Simulation summary

## NiBi2F8, Hf substituting for Bi in a sheet, 1 in 6
r²SCAN results
remark: not the ground state
M_tot per cell: 5 μB
largest on-site spin moment: 1.537 μB

## LaPt4Ge12 (Im-3), neutral Ge-on-Pt antisite, 34-atom cell
rev-vdW-DF2 results
density of states within about 0.4 eV of the Fermi energy: 0.392 states/eV per atom

## rhombohedral RbMoCl₆ (R3̄m)
HSE results
largest on-site spin moment: 0.871 μB

## orthorhombic SrMgZnGe₂ (F222)
GGA-PBEsol results
average volume per atom: 21 Å3/atom